HSE06 gives the In_Si-Au_Si complex in diamond cubic Si (charge 0, spin 1, about C3v symmetry, nucleus: In with 3 Si at 2.54 Å and 1 Au at 2.75 Å, part of the defect, 2.75 Å from the atom with the most spin) (remark: the ground state is unsure; the isotropic part lacks core polarization) an isotropic ¹¹⁵In hyperfine coupling a of -59.8 MHz and an axial ¹¹⁵In hyperfine coupling b (A∥ = a + 2b) of -4.18 MHz.